Within BLYP, a Bi atom occupying a Ru lattice site in IrO<sub>4</sub>Ru (P-42<sub>1</sub>m, tetragonal) (1 in 4) is found to have an energy of substitution of 2.4 eV.
Within PET-OMat-S (machine-learned potential), an Ag atom occupying a Zn lattice site (site 4 of 4) in MgO<sub>3</sub>Zn<sub>2</sub> (P3m1, trigonal) (1 in 12) is found to have an energy of substitution of 3.6 eV.
A Ti atom occupying an Al lattice site in alpha-aluminum(III) oxide (R-3c, rhombohedral) (1 in 16) was studied in LDA (remark: doubtful: it includes the strain energy of another functional's geometry), where its energy of substitution equals 1.6 eV.
Within PBEsol, N substituting for O (4-fold site) in KNaTa2O6 (P4/mmm) (1 in 24) is found to have an energy of substitution of 5.2 eV.
A Te atom occupying a S lattice site in GaIn<sub>3</sub>SSe<sub>3</sub> (P3m1, trigonal) (1 in 4) was studied in PBE+D4 (remark: doubtful: it includes the strain energy of another functional's geometry), where its energy of substitution equals 0.8 eV.
Within SevenNet-0 (machine-learned potential), a Pb atom occupying a Ga lattice site (site 2 of 2) in Al<sub>2</sub>Ga<sub>3</sub>N<sub>5</sub> (I-4m2, tetragonal) (1 in 15) is found to have an energy of substitution of 3.8 eV.
A Si atom occupying a Ga lattice site (site 1 of 2) in defect chalcopyrite zinc gallium sulfide (1 in 10) was studied in PBEsol, where its energy of substitution equals 1.9 eV.
Within PBE+D3(BJ), an Al atom occupying a Ge lattice site (4-fold site) in Ge<sub>3</sub>N<sub>8</sub>Si<sub>3</sub> (Imm2, orthorhombic) (1 in 6) (remark: doubtful: it includes the strain energy of another functional's geometry) is found to have an energy of substitution of -1.0 eV.
An As atom occupying a Sn lattice site in Ge<sub>3</sub>Sn (Fmm2, orthorhombic) (1 in 8) was studied in revPBE (remark: doubtful: it includes the strain energy of another functional's geometry), where its energy of substitution equals 0.2 eV.
Within r2SCAN+rVV10, Cl substituting for Te (site 3 of 4) in WMoTe4 (P21/m) (1 in 16) (remark: doubtful: it includes the strain energy of another functional's geometry) is found to have an energy of substitution of -0.5 eV.
Within PBEsol, S substituting for N in γ-Ge3N4 (Fd-3m) (1 in 16) is found to have an energy of substitution of 2.4 eV.
Within MACE-MPA-0 (machine-learned potential), a substitutional Cd dopant in fcc platinum (1 in 27) is found to have an energy of substitution of -0.8 eV.
Within PBE, a Ga atom occupying an Al lattice site in B3 aluminium antimonide (1 in 16) (remark: doubtful: it includes the strain energy of another functional's geometry) is found to have an energy of substitution of 0.1 eV.
Within PBE+D3(BJ), a P atom occupying a Se lattice site (next to 3 Mo) in Mo<sub>3</sub>S<sub>4</sub>Se<sub>4</sub>W (R3m, rhombohedral) (1 in 8) is found to have an energy of substitution of 1.1 eV.
Within optB88-vdW, a Sn atom occupying an Al lattice site (next to 2 Co and 6 Ni) in Al<sub>3</sub>CoNi<sub>2</sub> (P-3m1, trigonal) (1 in 18) (remark: doubtful: it includes the strain energy of another functional's geometry) is found to have an energy of substitution of 1.8 eV.
Cl substituting for Te (site 2 of 2) in mitrofanovite Pt3Te4 (R-3m) (1 in 16) was studied in LDA (remark: doubtful: it includes the strain energy of another functional's geometry), where its energy of substitution equals 0.0 eV.
Within PET-OMAD-S (machine-learned potential), a Ga atom occupying a Zn lattice site in Al<sub>5</sub>Zn<sub>2</sub> (C2/m, monoclinic) (under +1.5% of biaxial strain in the (001) plane ({311} on the underlying cubic axes), 1 in 10) is found to have an energy of substitution of -0.1 eV.
A Si atom occupying a N lattice site (site 2 of 6) in AlGa<sub>7</sub>N<sub>8</sub> (Cm, monoclinic) (1 in 24) was studied in r²SCAN, where its energy of substitution equals 6.1 eV.
Within r²SCAN, a Sn atom occupying an In lattice site in tetragonal thallium indium selenide (I4/mcm, tetragonal) (1 in 8) is found to have an energy of substitution of 1.4 eV.
A W atom occupying a Sb lattice site in famatinite Cu<sub>3</sub>S<sub>4</sub>Sb (1 in 4) was studied in PET-OMat-S (machine-learned potential), where its energy of substitution equals -0.6 eV.
An Al atom occupying a Sn lattice site in Si<sub>3</sub>Sn (P3m1, trigonal) (1 in 9) was studied in PBE (remark: doubtful: it includes the strain energy of another functional's geometry), where its energy of substitution equals -0.2 eV.
Within r2SCAN+rVV10, a Li atom occupying a Na lattice site in Na<sub>2</sub>OSb<sub>2</sub>Ti<sub>2</sub> (I4/mmm, tetragonal) (1 in 10) (remark: doubtful: it includes the strain energy of another functional's geometry) is found to have an energy of substitution of -0.1 eV.
An As atom occupying a Se lattice site in beta-indium(II) selenide (1 in 16) was studied in PBE+D3(BJ), where its energy of substitution equals 1.6 eV.
Within PBE+D3(BJ), Pd substituting for Li in LiOH (P4/nmm) (under -1% of biaxial strain in the (001) plane, 1 in 8) is found to have an energy of substitution of 5.2 eV.
Within PBEsol, a Sn atom occupying an Al lattice site in AlCdInO<sub>4</sub> (R3m, rhombohedral) (1 in 4) is found to have an energy of substitution of 3.9 eV.
A Cd atom occupying an In lattice site in Al<sub>2</sub>GaIn<sub>2</sub>Sb<sub>5</sub> (Cm, monoclinic) (1 in 6) was studied in PBEsol (remark: doubtful), where its energy of substitution equals 0.4 eV.
A Sc atom occupying a Zr lattice site in C<sub>3</sub>Ta<sub>2</sub>Zr (P-3m1, trigonal) (1 in 4) was studied in SCAN (remark: doubtful: it includes the strain energy of another functional's geometry), where its energy of substitution equals -0.1 eV.
A Bi atom occupying a Pt lattice site in PtSSe (P-3m1, trigonal) (1 in 8) was studied in PBE+D3(BJ), where its energy of substitution equals 1.2 eV.
A Zn atom occupying an Al lattice site in cubic aluminum monophosphide (1 in 16) was studied in LDA (remark: doubtful: it includes the strain energy of another functional's geometry), where its energy of substitution equals 1.6 eV.
A P atom occupying a Se lattice site (site 1 of 3) in S<sub>2</sub>Se<sub>3</sub>TeZn<sub>6</sub> (P3m1, trigonal) (1 in 9) was studied in MACE-MPA-0+D3(BJ) (machine-learned potential), where its energy of substitution equals 1.2 eV.
Within PBE, an As atom occupying a P lattice site in NbPO<sub>5</sub> (niobyl phosphate) (P4/nmm, tetragonal) (1 in 4) (remark: doubtful: it includes the strain energy of another functional's geometry) is found to have an energy of substitution of 4.0 eV.
A Ta atom occupying a Ti lattice site in TiSiO<sub>4</sub> (titanium orthosilicate) (Cmmm, orthorhombic) (1 in 4) was studied in MACE-MPA-0 (machine-learned potential), where its energy of substitution equals 0.3 eV.